Pd3TeSe5 (#146) was studied in HSE06, where its near-Fermi-level density of states (DOS, window half-width ≈ 0.2 eV) equals 0.285 states/eV per atom.
Within rSCAN, MgGeO3 (P21/m) is found to have an electron effective mass m* of 0.39 m_0.
Within r2SCAN, hexagonal Rb2MnF6 (antiferromagnetic order between adjacent (0001) planes) is found to have a max. atomic spin moment m_s of 2.781 μB and a total energy relative to the ferromagnetically initialized calculation of 0.16 meV per Mn atom.
Within HSE06, CdSiP2 chalcopyrite (+1.5% (001) biaxial strain) is found to have a lattice strain perpendicular to the (001) planes of -1.830 %.
Zr4PdNi (I422) was studied in mBEEF, where its cell volume per atom equals 19.0 Å^3/atom.
AgInSb (I4mm) was studied in MACE-MPA-0 (machine-learned potential), where its cell volume per atom equals 24.1 Å^3/atom.
PtBiS (P213) was studied in PBEsol (remark: without LO-TO splitting), where its maximum zone-center phonon frequency (no LO-TO splitting) equals 263 cm⁻¹.
Within HSE06, GeSb4Se7 (P-3m1) (+0.5% uniaxial strain along [1-100]) is found to have a calculated VBM–CBM gap of 0.36 eV.
MoS2 (#187) (P = 2 GPa) was studied in r2SCAN+rVV10, where its calculated lowest direct band-gap energy E_dir equals 1.801 eV.
Ca3AsClBr2 (#123) was studied in PET-OMat-S (machine-learned potential), where its VRH shear modulus G equals 23.57 GPa, its VRH-averaged elastic modulus E equals 57.67 GPa, its elastic tensor component C11 equals 82.89 GPa, its elastic tensor component C12 equals 12.32 GPa, its elastic tensor component C13 equals 11.28 GPa and its elastic tensor component C33 equals 77.39 GPa.
Within PBEsol, AgZnNbO4 (#82) is found to have a calculated lowest direct band-gap energy E_dir of 2.479 eV.
Within PBEsol, RhPt5Ni4 (#123) is found to have a compression modulus of 255 GPa.